[r2SCAN molecular dynamics] initially clean W(110) with 10.6 H atoms added per nm², recoil ejection of H from the surface, kick along the outward normal to the H atom, which has 3 H-W bonds to the surface and is outermost, 0.85 nm² cell at 0 K, one trajectory after a recoil of 3.454 eV: kinetic energy of H along the surface normal at t = 2.15 fs = 2.89 eV, kinetic energy of H along the surface normal at t = 4.65 fs = 1.82 eV, kinetic energy of H along the surface normal at t = 7.95 fs = 0.84 eV, kinetic energy of H along the surface normal at t = 12.65 fs = 0.39 eV, kinetic energy of H along the surface normal at t = 18.82 fs = 0.20 eV